Task: estimate the LDA result for Ir5Ta (space group C2/m).
Answer: density of states within about 0.2 eV of the Fermi energy 0.842 states/eV per atom

Q: What does HISS give for Sn4Pd2Ni (space group Cm) (-4.5% biaxial strain in the (010) plane)?
A: The density of states within about 0.2 eV of the Fermi energy is 0.317 states/eV per atom.

Task: estimate the LDA result for SnMgKRbTe4 (space group P4222).
Answer: formation energy -0.71 eV per atom

Task: estimate the r2SCAN result for Ni4MnPtFe2 (space group P4/mmm).
Answer: density of states within about 0.2 eV of the Fermi energy 0.593 states/eV per atom, spin polarization ratio near the Fermi energy -53.68 %, largest single-site spin moment (m_max) 3.604 μB and orbital magnetic moment of the most magnetic element 0.011 μB